Calculated properties

TaTi5N6 in C2/m, monoclinic / r²SCAN / imaginary part of the interband dielectric function at 3 eV: 2.2 / imaginary part of the interband dielectric function at 5 eV: 4.9